Computed values

When cubic AgCu$_2$Sb in #216 (at 2 GPa) is calculated with PBEsol, the lowest zone-centre optic mode frequency (negative when imaginary) is 71.10 cm^-1.